Crystal	System	Method	Remark	Molar sublimation entropy Δ_subS_m(298 K, 1 bar) [J/(mol K)]
sublimation 1/2 Al2(NHtBu)2(NMe2)4(s) → AlC8H22N3(g)	molecular crystal, space group P21/c, 2 formula units per primitive cell	rev-vdW-DF2	this method missed its lab check on differences between like compounds; probably too high, as the crystal has no thermal expansion or disorder	246